DFT results

crystal; space group; system; functional; remark; A_iso(³¹P) [MHz]; b(³¹P) (A∥ = a + 2b) [MHz]
zinc-blende gallium phosphide; F-43m, no. 216; Sn_P center, charge 0, spin 1/2, about C1 symmetry, nucleus: P with 4 Ga at 2.34 to 2.37 Å, 3.91 Å from the atom with the most spin; r2SCAN on HSE06 geometries; the isotropic part lacks core polarization; 56.6; 22.1